DFT results

| crystal | symmetry | theory | result |
|---|---|---|---|
| Fe2RuGa | F-43m | r²SCAN | bare Drude plasma energy 4.65 eV; lowest plasmon energy ħω_pl 9.38 eV; fraction of incident sunlight absorbed by an opaque specimen 43 %; visible light transmittance of a 10 nm film 16 %; mean interband ε″ (800–2500 nm) 23 |
| Ag2Mg4Ni | #166 | r²SCAN | bare Drude plasma energy 5.51 eV; lowest principal unscreened plasma frequency 4.70 eV; lowest plasmon energy ħω_pl 10.09 eV; LSPR quality factor −ε′/ε″ (λ = 633 nm) 0.84; fraction of incident sunlight absorbed by an opaque specimen 28 %; visible light transmittance of a 10 nm film 27 % |
| Fe12As5 | R32 | r²SCAN | bare Drude plasma energy 1.61 eV; lowest principal unscreened plasma frequency 1.32 eV; LSPR quality factor −ε′/ε″ (λ = 633 nm) 0.11; fraction of incident sunlight absorbed by an opaque specimen 41 %; visible light transmittance of a 10 nm film 24 %; mean interband ε″ (800–2500 nm) 49 |
| AgAu2Pt | #8 | r²SCAN | bare Drude plasma energy 6.62 eV; lowest principal unscreened plasma frequency 6.23 eV; lowest plasmon energy ħω_pl 22.22 eV; LSPR quality factor −ε′/ε″ (λ = 633 nm) 0.53; fraction of incident sunlight absorbed by an opaque specimen 33 %; visible light transmittance of a 10 nm film 31 % |